Calculated properties

1. NH₂- and NH-covered beta-phase Si₃N₄(0001) (6.0 and 6.0 per nm², respectively), C atom (in C2F3O2, which has no bond to the surface; bonded to 3 F and C) of reacted CF3COOH (split into C2F3O2 (with no bond to the surface) and H (on N)), adsorbate coverage of 0.67 per nm²: r2SCAN on r2SCAN+rVV10 geometries (remark: other products may be lower) Bader effective charge of carbon in the ground state 1.78 e, Bader charge of C with the core hole (hole charge included) 0.92 e, increase in the adsorbate's Bader electron population with the core hole (an overestimate of the charge transfer) 0.09
2. amorphous In-Ga-Zn-O (In:Ga:Zn = 1:1:2), Zn atom (bonded to 4 O at 1.91 to 2.08 Å), defect-free, melt-quenched sample 3: DFT-r2SCAN (remark: such values missed their lab check; a learned potential made the glass; the sign means little, as η is near 1) nuclear quadrupole coupling constant C_Q of ⁶⁷Zn 17.9 MHz, ηQ 0.97